Calculations on CuBC4N4 in P-43m (+2.4% biaxial strain in the (111) plane) with PET-OMAD-S (machine-learned potential) yield a volume per atom of 15.7 Å^3/atom.
Calculations on AgNa2YCl6 in R3 with PET-OMAD-S (machine-learned potential) yield a volume per atom of 25.0 Å^3/atom.